When manganese(III) sulfide [P-31c, #163] is calculated with r2SCAN, the n(Mn 3d) per atom summed over filled states is 5.3, the Mn 3d-band center vs. EF (occupied states) is -3.61 eV, the n(S 3p) per atom summed over filled states is 4.8 and the S 3p-band center vs. EF (occupied states) is -3.68 eV.
When La4Cu2N [C2/m] is calculated with r2SCAN, the n(N 2p) per atom summed over filled states is 3.9 and the N 2p-band center vs. EF (occupied states) is -3.01 eV.